Calculated properties

crystal & space group & method & result \\
\hline
AlO3Sb & Pm-3m, cubic & evGW@r2SCAN & calculated minimum direct band gap 1.682 eV \\
SrCaSi & F-43m & DFT (r2SCAN) & formation energy -0.48 eV/atom \\